Computed values

TiNbRu2 (Fm-3m); r²SCAN; imaginary part of the dielectric constant due to interband transitions at 3 eV: 31; imaginary part of the dielectric constant due to interband transitions at 5 eV: 17
Nb3Mn2Al3 (Immm); r²SCAN; modulus of elasticity in shear: 51.1 GPa; E: 135 GPa; Poisson's ratio (μ): 0.32; crystal density: 6.13 g cm⁻³; bulk modulus B: 120 GPa; elastic anisotropy index Aᵁ: 8.2